Trichloro(cyclopentadienyl)hafnium adsorbed on a full inhibitor layer of aniline (bound by aniline → C6H6N* + ½ H2; 5.4 per nm²), less one molecule per cell, on bare Cu(111) surface (1.48 nm² periodic slab model) was studied in transition-state theory on r2SCAN+rVV10 (remark: not checked against measurements; with estimated vibrations), where its log10 of the molecular desorption rate constant in s⁻¹ at 150 °C equals 12.5.